Computed values

Sn3AlZr5 (space group P63/mcm, hexagonal), substitutional silicon impurity at the aluminum site (Si_Al), 1 out of 4; r2SCAN meta-GGA; lattice constant a: 8.698 Å; c: 5.895 Å; mean distance between the dopant and its 8 nearest neighbours: 2.764 Å; volume change per atom: -0.289 %
Sc5GaN6 (space group Pmmm), neutral Sc vacancy (site 2 of 3), 48-atom cell, from the pure elements; r²SCAN+D3(BJ)-ATM; formation energy: 10.3 eV
SnSi2Ge3 (space group Pmm2, orthorhombic), substitutional aluminum impurity at the tin site (Al_Sn) (site 2 of 2), 1 out of 8; AM05 (remark: doubtful: it includes the strain energy of another functional's geometry); substitution energy: 0.1 eV
Al3GaN3As (11-20) (space group P3m1, trigonal), d_slab = 8.2 Å; DFT (PBEsol) (remark: doubtful: the gap is so narrow that the bands may be crossed or inverted); calculated band gap: 0.1 eV
GaIn5N3PAs2 (space group Cm, monoclinic); PET-OMAD-S (machine-learned potential); VRH shear modulus G: 31.96 GPa; VRH-averaged elastic modulus E: 85.07 GPa; highest zone-center phonon frequency of the computed cell: 547.7 1/cm; ΔE_mix vs. P31m In6N3PAs2 and P31m Ga6N3PAs2: -38.06 meV/atom; Voigt-Reuss-Hill Poisson ratio ν_VRH: 0.331; empirical-model Hv: 4.826 GPa
K2NiF4-type Ca2SiO4 (space group I4/mmm), W substituting for Ca, 1 in 10; DD-r²SCANH; calculated width of the largest electronic gap close to E_F: 2.782 eV; total spin moment per cell: 2 Bohr magnetons; largest atomic spin magnetic moment: 1.542 Bohr magnetons
Ir4Mg (space group I4/m, tetragonal); DFT (PBEsol); lowest zone-center optical phonon frequency (negative if imaginary): 139.8 1/cm
Ni4Ir (100) (space group I4/m, tetragonal), d_slab = 8.4 Å; DFT-LDA (remark: doubtful: the smearing may have much effect on the result); spin polarization ratio near the Fermi energy: -12.29 %; largest atomic spin magnetic moment: 0.562 Bohr magnetons
NaGeP (11-20) (space group P63mc, hexagonal), d_slab = 3.6 Å; r2SCAN meta-GGA; surface energy σ: 0.5 J m⁻²
VGeO4 (space group I41md, tetragonal); r2SCAN meta-GGA; threshold energy for strong absorption (10 per micrometer): 2.390 eV; imaginary part of the refractive index at 589 nm: 0.142; optical constant n at 193 nm: 2.323
Al3Cu2NiScY2 (space group Amm2, orthorhombic), neutral interstitial aluminum (Al_i), 36-atom supercell, elemental reference states; OFR2 (remark: doubtful: it includes the strain energy of another functional's geometry); formation energy: 1.0 eV
BaHfP2 (space group R-3m), (11-20) surface, 7.8 Å film; HSE12; calculated band gap: 1.1 eV
Zr8In2C3N3 (space group P-3m1), neutral Zr vacancy (next to 6 N), 48-atom cell, from the pure elements; HSE06 hybrid DFT (remark: doubtful: it includes the strain energy of another functional's geometry); formation energy: 3.9 eV
ZnHg2CdS4 (100) (space group I-42m, tetragonal), d_slab = 8.6 Å; DFT-LDA; calculated band gap: 0.9 eV
AuPdTi6 (space group Pm-3, cubic), substitutional lithium impurity at the palladium site (Li_Pd), 1 out of 4; HSE06 hybrid DFT (remark: doubtful: it includes the strain energy of another functional's geometry); substitution energy: 3.0 eV
AgS2 (001) (space group Pa-3, cubic), d_slab = 9.2 Å; DFT-LDA (remark: doubtful: it includes the strain energy of another functional's geometry); surface energy σ: 0.5 J m⁻²
Ta3HfC2As2 (11-20) (space group P3m1, trigonal), d_slab = 8.3 Å; rev-vdW-DF2 (remark: doubtful: it includes the strain energy of another functional's geometry); surface energy σ: 2.7 J m⁻²
WTaSi, (010) surface slab, ~9 Å thick ({100} of the parent tetragonal lattice), outermost Ta replaced by Zr; DFT (PBEsol); average nearest-neighbor distance: 2.537 Å; distance between the outermost atomic planes: 8.081 Å; distance from a substituted site to the nearest host atom in the film: 2.655 Å
NiPtCoFe3 (110) (space group P4mm, tetragonal), d_slab = 3.7 Å; DFT (PBEsol); electronic DOS in a window of about ±0.2 eV centered on the Fermi energy: 0.933 states/eV per atom; largest atomic spin magnetic moment: 2.947 Bohr magnetons
WBaO4 (space group C2/c, monoclinic), substitutional cobalt impurity at the tungsten site (Co_W), 1 out of 4; BLYP (remark: doubtful: it includes the strain energy of another functional's geometry); substitution energy: 8.6 eV
Sc2Ti2CBi2, (001) surface slab, ≈15-Å-thick layer with the outermost Sc substituted by Hf, indices in the ordered crystal's lattice basis; MS-PBEl (remark: doubtful); E_vac − E_F: 3.3 eV
InGa2AsSb2 (space group Pm), Si substituting for As (next to 4 Ga), 1 in 4; r2SCAN meta-GGA; calculated E_gap (HOMO-LUMO): 0.000 eV
ZnRuSr2O6 (space group I4/m, tetragonal), neutral zinc vacancy (V_Zn), 40-atom supercell, elemental reference states; DFT (PBEsol); formation energy: 3.7 eV
AlHg2CuSe4 (space group I-4, tetragonal); DFT-LDA; calculated band gap: 0.0 eV